DFT results

At the DD-r2SCANH level, Ca3MgO4 (space group No. 65) shows a calculated VBM–CBM gap of 7.08 eV.
According to r2SCANh, Ga2SiTe (space group I-42d) has a calculated smallest direct band-gap energy Eg,dir of 1.65 eV, a calculated electronic band gap Eg with SOC included of 1.36 eV, a ρ of 4.78 g/cm³ and an E_hull (compound itself excluded from the hull) of 22 meV/atom.
At the r2SCAN+rVV10 level, Li3BiBr6 (space group C2) shows a bulk modulus B0 of 19 GPa.
At the r²SCAN level, a neutral Nb vacancy in Sr2YNbO6 (space group P21/c) shows a change in net magnetic moment per vacancy of 1 Bohr magnetons.
At the r²SCAN level, O in an interstitial position (O_i) in Nd3SbTe2 (space group No. 71) (remark: 4f moments left out) shows an O binding energy (one added atom) of 4.16 eV, a volume change on inserting one O atom of 12.7 Å^3 and a ΔM_tot of the cell on adding one O atom of 0.00 Bohr magnetons.
At the r²SCAN level, HfNb2C2 (space group No. 71) shows a shear elastic modulus of 138 GPa and a Young's modulus of elasticity of 341 GPa.
At the HSE level, Zn4Ta2O9 (space group No. 165) shows a calculated VBM–CBM gap of 4.81 eV.
At the the study of a defect (r2SCAN, against HSE06's band edges) level, As incorporated on the O sublattice (As_O) in magnesium dioxide (space group No. 205) shows an energy of formation of the defect with the Fermi energy at the gap centre, in the growth limit that favours it of 7.32 eV.
At the r2SCAN+rVV10 level, the (021) surface of BaTl8 (space group I4/mmm) shows a surface formation energy of 0.52 J/m².
At the r²SCAN level, CrCo4(120) (space group No. 87) shows an E_vac − EF of 4.25 eV.
At the a fit to the RPA's screening (on r2SCAN's bands) level, hexaindium heptasulfide (space group No. 11) shows an inverse range of the dielectric screening of 1.23 Å⁻¹.
At the r²SCAN level, the (02-21) surface of ErTi2Fe9 (space group R-3m) shows a surface formation energy of 2.25 J/m².
According to r²SCAN, Tl2Te3 (space group C2/c) has a net magnetization of 0.00 μB/atom.
At the r²SCAN level, Nb15SnC8 (space group No. 8) shows a shear elastic modulus of 112 GPa and a Young's modulus of elasticity of 287 GPa.
According to r²SCAN, Hf2Ti3Ge4 (space group No. 62) has a shear elastic modulus of 95 GPa and a Young's modulus of elasticity of 235 GPa.
According to r²SCAN, BiScS3(11-20) (space group No. 161) has a molecular H2 adsorption energy (DFT, r2SCAN) of -0.19 eV.
According to r²SCAN, BaAl4O7 (space group No. 62) has a static εr of 13.2.
According to LDA, Bi3TeS6(100) (space group No. 11) has an E_vac − EF of 4.44 eV.
At the r²SCAN level, wurtz-stannite copper cadmium tin selenide shows a net magnetization of 0.00 μB/atom.
At the r²SCAN level, CuMg14AlO16 (space group No. 47) shows a shear elastic modulus of 122 GPa and a Young's modulus of elasticity of 296 GPa.
At the r²SCAN level, ordered ZnSe0.875S0.125 (space group No. 216) shows a V/N of 22.3 A^3/atom.
At the HSE06+D3 level, TbTeI (space group Pmmn) shows an enthalpy of formation of -1.62 eV atom⁻¹.
According to r2SCAN with spin-orbit coupling, by independent particles and with the shift to HSE06's gap, where absorption reaches 1 per μm, Cd7Zn8SnTe12Se4 (space group No. 1) (gap: HSE06, wavelength: 589, thickness: 500) (remark: by direct transitions alone, 0.69 eV above the indirect gap) has an absorption onset (α = 1 μm⁻¹) with SOC of 1.60 eV.
At the r2SCAN+rVV10 level, BaBi2O4 (space group No. 12) shows a bulk modulus B0 of 29 GPa.
According to r2SCAN+rVV10, BaAg2GeS4 (space group No. 121) has a ρ of 4.95 g/cm³, an E_hull (compound itself excluded from the hull) of -31 meV/atom and a cohesive energy of the solid of 4.05 eV atom⁻¹. In experiments on it, the density is 4.898 g/cm³ (tetragonal, calculated from X-ray cell).
According to r²SCAN, Zr6P2O (space group No. 12) has a shear elastic modulus of 74 GPa and a Young's modulus of elasticity of 190 GPa.
According to HSEsol, ordered Hg0.4Cd0.4Zn0.2Se (space group No. 119) has a calculated smallest direct band-gap energy Eg,dir of 0.70 eV, a ρ of 6.70 g/cm³ and an E_hull (compound itself excluded from the hull) of 11 meV/atom.
According to r²SCAN, Ba7Sb3O2 (space group No. 139) has a net magnetization of 0.00 μB/atom.
At the r²SCAN level, MgAg2Au (space group No. 139) shows an enthalpy of formation of -0.27 eV atom⁻¹.
According to r²SCAN, xenotime-type dysprosium orthoarsenate has a shear elastic modulus of 62 GPa and a Young's modulus of elasticity of 162 GPa.
According to r2SCAN+U ΔSCF, scaled to measurement, Sr2OsH6 (space group No. 225) has an estimated lowest 4f→5d absorption energy of Ce³⁺ of 3.11 eV.
According to r2SCANh, Y16AgZn7S32 (space group No. 215) has a ρ of 3.76 g/cm³ and an E_hull (compound itself excluded from the hull) of 74 meV/atom.